## bare W(110), reaction HfCl4 → HfCl3* + Cl* at a full inhibitor layer of p-toluidine (bound by toluidine → C7H8N* + ½ H2; 2.0 per nm²), 1.48 nm² cell
r2SCAN+rVV10 results
remark: an unconfirmed saddle
transition-state Bader charge of the reacting W atom: 0.18 e
transition-state Bader charge of the reacting Hf atom: 2.32 e
transition-state Bader charge of the reacting Cl atom: -0.69 e